Simulation summary

Co$_{3}$MnO$_{8}$ [#166], at 300 K by r2SCAN+U+rVV10 => frequency below which heat is carried in 100 nm grains (50%) 164 cm-1, frequency below which heat is carried in 100 nm grains (90%) 333 cm-1
MgHgO$_{2}$ [#15], at 600 K by r²SCAN => frequency below which heat is carried in 100 nm grains (50%) 82 cm-1, frequency below which heat is carried in 100 nm grains (90%) 230 cm-1
SrCa4P8 [C2/m], at 600 K by r²SCAN => frequency below which heat is carried in 100 nm grains (50%) 76 cm-1, frequency below which heat is carried in 100 nm grains (90%) 185 cm-1
matlockite-type BaBrF [P4/nmm], at 300 K by r2SCAN+rVV10 => frequency below which heat is carried in 100 nm grains (50%) 63 cm-1, frequency below which heat is carried in 100 nm grains (90%) 110 cm-1
Ca$_{2}$BN$_{2}$Cl [#62], at 300 K by r²SCAN => frequency below which heat is carried in 100 nm grains (50%) 91 cm-1, frequency below which heat is carried in 100 nm grains (90%) 217 cm-1
Y2TeO6 [P212121], at 300 K by r²SCAN => frequency below which heat is carried in 100 nm grains (50%) 68 cm-1, frequency below which heat is carried in 100 nm grains (90%) 159 cm-1
NiSnTeO6 [P-31c], at 600 K by r2SCAN+U => frequency below which heat is carried in 100 nm grains (50%) 102 cm-1, frequency below which heat is carried in 100 nm grains (90%) 236 cm-1
YAlGeO5 [Pbam], at 600 K by r²SCAN => frequency below which heat is carried in 100 nm grains (50%) 99 cm-1, frequency below which heat is carried in 100 nm grains (90%) 397 cm-1